Computed values

RbBeSb (P-6m2)
functional: DFT-PBEsol
bulk modulus B_0: 33 GPa

ZrAuIn (P6_3mc)
functional: SevenNet-l3i5 (machine-learned potential)
bulk modulus B_0: 79 GPa

Rb2Pt3Te4 (Fmmm)
functional: DFT-PBEsol
bulk modulus B_0: 19 GPa

SrTiPd2Al (I-4m2)
functional: DFT-PBEsol
bulk modulus B_0: 87 GPa

CdZn3SeTe3 (Amm2)
functional: DFT-PBEsol
bulk modulus B_0: 51 GPa

SrNi2Cu3 (P6/mmm)
functional: DFT-PBEsol
bulk modulus B_0: 113 GPa

La3MgN (P4/mmm)
functional: DFT-PBEsol
bulk modulus B_0: 44 GPa

Pt3Se4TeS (Cm)
functional: rVV10
bulk modulus B_0: 55 GPa

SrPb2Bi (P4/mmm)
functional: DFT-PBEsol
bulk modulus B_0: 43 GPa

Ba3In4O9 (R32)
functional: SevenNet-l3i5 (machine-learned potential)
bulk modulus B_0: 104 GPa

Ga5P3As2 (Cm)
functional: MACE-MPA-0 (machine-learned potential)
bulk modulus B_0: 77 GPa

CaPtAl2 (R3m)
functional: PET-OMat-S (machine-learned potential)
bulk modulus B_0: 65 GPa

Li5AgCu4 (Cmmm)
functional: DFT-PBEsol
bulk modulus B_0: 47 GPa

HfAuGa (F-43m)
functional: DFT-HSE06
bulk modulus B_0: 136 GPa

Pd2PtSe6 (R-3)
functional: rVV10
bulk modulus B_0: 61 GPa

Ga4PAs3 (I-42m)
functional: DFT-PBEsol
bulk modulus B_0: 73 GPa

W3Ir (Pm-3n)
functional: PET-OMAD-S (machine-learned potential)
bulk modulus B_0: 319 GPa

Li2SrI4 (C2/m)
functional: PET-OMat-S (machine-learned potential)
bulk modulus B_0: 10 GPa

NbV2Au3 (P4/mmm)
functional: DFT-PBEsol
bulk modulus B_0: 200 GPa

VSn2Se6 (R-3)
functional: r2SCAN+D3(BJ)
remark: not the ground state; doubtful
bulk modulus B_0: 37 GPa

Ir2RhAg (Pmm2)
functional: DFT-PBEsol
bulk modulus B_0: 262 GPa

Ta2V (I4/mmm)
functional: DFT-r2SCAN
bulk modulus B_0: 198 GPa

Zr3Pd2Zn (P4mm)
functional: DFT-PBEsol
bulk modulus B_0: 136 GPa

MgLaAgP2 (P3m1)
functional: DFT-r2SCAN
bulk modulus B_0: 77 GPa